Computed values

| compound | symmetry | system | method | volume [Å³/atom] |
|---|---|---|---|---|
| MgSnAsP | I212121 | - | r²SCAN | 26 |
| InAl₂Sb₃ | No. 44 | - | r²SCAN | 31 |
| CdSiN2 | I-42d | -1.2% biaxial strain in the (001) plane | DFT-LDA | 11 |
| ordered Hf₀.₅Ti₀.₅Se₁.₅Te₀.₅ | No. 156 | - | rVV10 | 25 |